Calculated properties

compound, symmetry, case, theory, remark, surface energy γ relative to the bulk crystal and gas-phase H2 [J/m2]
3C-silicon carbide, -, "(110) facet, H-terminated 6.2 Å slab", PBE, -, -0.082
4H-germanium, -, "(0001) facet, H-terminated 20.0 Å slab", revPBE, doubtful: it includes the strain energy of another functional's geometry, 0.260
wurtzite SiGe, -, "(11-20) facet, H-terminated 9.9 Å slab", LDA, doubtful: it includes the strain energy of another functional's geometry, 0.120
SnGe, Pmma, "(100) surface, 6.5 Å film, hydrogen-capped", PET-OMAD-S (machine-learned potential), -, 0.358
diamond cubic Si, Fd-3m, "(001) surface, 8.2 Å film, hydrogen-capped", PBE, -, 0.469
Sn2GeSi, "R3m, no. 160", "(11-20) facet, H-terminated 4.2 Å slab", PET-OMat-S (machine-learned potential), -, 0.136
hexagonal diamond tin, -, "(0001) facet, H-terminated 11.3 Å slab", PBEsol, -, 0.373
C (carbon), "R-3, no. 148", "(10-11) facet, H-terminated 7.1 Å slab", PBEsol, -, -1.591